Q: What does DFT (PBEsol) give for Mg4InNbO8 (space group F-43m)?
A: The directionally averaged hole effective mass (harmonic mean) is 0.988 m₀, the shear modulus (VRH average) is 60.04 GPa, the VRH Young's modulus is 156.8 GPa, the c11 is 186.0 GPa and the c12 is 109.0 GPa.